Simulation summary

compound	case	method	remark	centroid of the minority-spin Ti d resonance in the conduction band, measured from the valence band maximum [eV]	minimum energy of the minority-spin Ti d band within the conduction band, measured from the valence-band edge [eV]	minority-spin Ti d CB-resonance top, E − E_VBM [eV]	occupation of the minority-spin Ti d state in the CB [%]	Ti weight of the minority-spin Ti d level in the CB [%]
heavily titanium-doped GaN (P63mc, 2.78% of the gallium replaced, 1.2×10²¹ dopant atoms/cm³)	neutral dopants repeated periodically, r2SCAN lattice constants of the undoped host, site symmetry m (Cs), SOC neglected	DFT (r2SCAN)	not checked against measurements; another form is close in energy, and other methods may prefer it; dopant states pin the Fermi level, so the carrier count is an estimate	4.54	3.97	5.03	0.0	56